First-principles data

Calculations on a neutral H monovacancy (next to 1 Fe) in SrMg2FeH8 in P-3m1 (36-atom host supercell, chemical potentials taken from the elemental phases) with PBE yield a formation energy of 1.34 eV.
With LDA, we obtain for a neutral interstitial B atom in platinum in Fm-3m (27-atom host supercell, chemical potentials taken from the elemental phases) (remark: doubtful: it includes the strain energy of another functional's geometry) a formation energy of -0.37 eV.
With PBE, we obtain for a neutral Hf vacancy in Ba2HfZrO6 in Fm-3m (40-atom cell, from the pure elements) a formation energy of 16.78 eV.
With PBEsol, we obtain for a neutral Li monovacancy (site 1 of 6) in Li7Sn2 in Cmmm (36-atom host supercell, Sn-rich regime) a formation energy of 0.31 eV.
Calculations on a neutral Ta monovacancy in TaW2 in Fmmm (-1.2% biaxial strain in the (001) plane (cubic {110}), 36-atom supercell, Ta-rich conditions) with PBE yield a formation energy of 3.64 eV.
Calculations on a neutral O monovacancy (site 2 of 2) in lead metastannate in Cmcm (30-atom host supercell, chemical potentials taken from the elemental phases) with r2SCAN+D3(BJ) yield a formation energy of 4.29 eV.
Calculations on a neutral interstitial F atom in Ga3AsSb2 in I-4m2 (30-atom host supercell, chemical potentials taken from the elemental phases) with r2SCAN (remark: doubtful) yield a formation energy of -2.02 eV.
With LDA, we obtain for a neutral Co monovacancy in Co3NiSi8 in Pm-3m (24-atom host supercell, chemical potentials taken from the elemental phases) (remark: doubtful: it includes the strain energy of another functional's geometry) a formation energy of 3.14 eV.
Calculations on a neutral N vacancy in ε-Ti2N in P42/mnm (24-atom cell, Ti-rich) with PBE yield a formation energy of 0.26 eV.
With SevenNet-0 (machine-learned potential), we obtain for a neutral Ru vacancy in Heusler TiRu2Al in Fm-3m (32-atom cell, from the pure elements) a formation energy of 1.80 eV.
Calculations on a neutral Te interstitial in ZnMgSeTe in P3m1 (36-atom cell, from the pure elements) with SevenNet-l3i5 (machine-learned potential) yield a formation energy of 0.97 eV.
With revPBE, we obtain for a neutral Al monovacancy (site 2 of 2) in Al2BAs3 in P3m1 (24-atom host supercell, chemical potentials taken from the elemental phases) (remark: doubtful: it includes the strain energy of another functional's geometry) a formation energy of 2.34 eV.
With LDA, we obtain for a neutral Si monovacancy (site 2 of 9) in GeSi3 in P3m1 (48-atom host supercell, Si-rich regime) (remark: doubtful: it includes the strain energy of another functional's geometry) a formation energy of 2.51 eV.
Calculations on a neutral Ga monovacancy in MnGa4 in Im-3m (30-atom host supercell, Mn-rich regime) with optB88-vdW (remark: doubtful: it includes the strain energy of another functional's geometry) yield a formation energy of 0.83 eV.
Calculations on a neutral Ca monovacancy in cubic perovskite calcium titanate (40-atom host supercell, chemical potentials taken from the elemental phases) with r2SCAN yield a formation energy of 8.91 eV.
With r2SCAN, we obtain for a neutral Zn monovacancy in Ba2ZnMoO6 in Fm-3m (40-atom host supercell, chemical potentials taken from the elemental phases) a formation energy of 6.50 eV.
With r2SCAN, we obtain for a neutral O interstitial in MgZn5O6 in P3m1 (36-atom host supercell, chemical potentials taken from the elemental phases) a formation energy of 1.67 eV.
Calculations on a neutral N monovacancy (site 1 of 3) in Ta2Nb2CN3 in P3m1 (32-atom host supercell, chemical potentials taken from the elemental phases) with PBE yield a formation energy of 2.89 eV.
Calculations on a neutral O vacancy (site 2 of 3) in θ-Al2O3 in C2/m (30-atom cell, O-rich) with PBEsol yield a formation energy of 6.73 eV.
Calculations on a neutral Cd vacancy (site 6 of 6) in Cd6TeS3Se2 in Cm (36-atom cell, from the pure elements) with r2SCAN yield a formation energy of 3.91 eV.
With PBEsol, we obtain for a neutral interstitial O atom in Pb2SeTe in R-3m (28-atom host supercell, chemical potentials taken from the elemental phases) (remark: doubtful) a formation energy of -0.59 eV.
Calculations on a neutral Al monovacancy (next to 10 Al and 1 Ru) in RuCoAl12 in Amm2 (28-atom host supercell, chemical potentials taken from the elemental phases) with PBE yield a formation energy of 0.11 eV.
Calculations on a neutral As vacancy (site 4 of 7) in In4Ga3As7 in Cm (42-atom cell, from the pure elements) with MACE-MPA-0+D3(BJ) (machine-learned potential) yield a formation energy of 2.26 eV.
With PET-MAD-S 1.6 (machine-learned potential), we obtain for a neutral interstitial F atom in Si2CGe in P-4m2 (32-atom host supercell, chemical potentials taken from the elemental phases) a formation energy of -1.75 eV.
Calculations on a neutral H interstitial in sodium bifluoride in I4/mcm (32-atom host supercell, chemical potentials taken from the elemental phases) with PET-OMat-S (machine-learned potential) yield a formation energy of 2.45 eV.
With PBEsol+D3, we obtain for neutral antisite Al on the Sb sublattice in Al3PAsSb in P3m1 (24-atom host supercell, chemical potentials taken from the elemental phases) (remark: doubtful: it includes the strain energy of another functional's geometry) a formation energy of 1.82 eV.
With PBEsol, we obtain for a neutral Ge monovacancy (site 1 of 2) in GeSi6 in Cm (42-atom host supercell, Si-rich regime) (remark: doubtful: it relaxed to a cell whose proportions differ from the given one's by over 8%) a formation energy of 3.18 eV.
Calculations on a neutral Li interstitial in SiO2 in P1 (24-atom cell, Si-rich) with r2SCAN (remark: doubtful: it includes the strain energy of another functional's geometry) yield a formation energy of 1.29 eV.
Calculations on a neutral Ge monovacancy in SnGeSSe in R3m (28-atom host supercell, chemical potentials taken from the elemental phases) with WC (remark: doubtful: it includes the strain energy of another functional's geometry) yield a formation energy of 0.74 eV.
Calculations on a neutral interstitial C atom in ZrCr2N3 in Fmmm (24-atom host supercell, chemical potentials taken from the elemental phases) with WC (remark: doubtful: it includes the strain energy of another functional's geometry) yield a formation energy of 3.58 eV.
With r2SCAN, we obtain for a neutral Sb monovacancy in RuSbAs in Pmn21 (-1% biaxial strain in the (010) plane of the ordered structure, 24-atom supercell, referenced to the pure elements) (remark: doubtful: it includes the strain energy of another functional's geometry) a formation energy of 2.70 eV.
With rev-vdW-DF2, we obtain for a neutral interstitial Cu atom in Mo4STe7 in P3m1 (36-atom host supercell, chemical potentials taken from the elemental phases) a formation energy of 0.76 eV.